## wurtzite AlN [P63mc], Tc on Al's site, charge +2, spin 1, about C3v symmetry, nucleus: Al with 4 N at 1.86 to 1.97 Å, 3.07 Å from the atom with the most spin, mean of 3 alike
DD-PBE0 on HSE06 geometries results
²⁷Al nuclear quadrupole coupling constant (NQCC): 10.7 MHz
∫(ρ↑ − ρ↓) dV over the atom's Voronoi cell: 0.010 electrons